First-principles data

When a-Ga-Zn-O (Ga:Zn = 1:2) containing an H_i defect (site-averaged value) is calculated with HISS (remark: a learned potential made the glass; leaves out levels buried in the valence band, so may be too shallow), the filled Kohn-Sham level of H relative to the conduction band minimum (charge -1) is -3.14 eV.
We ran rev-vdW-DF2 on the band of the torsion of SH2 bonded to Zn (2 modes per cell) on zinc-blende ZnS(110), with one H2S for each top Zn, a third of them split into SH and H (1.2 nm² cell) and found that its harmonic wavenumber (intensity-weighted mean) is 334 cm-1.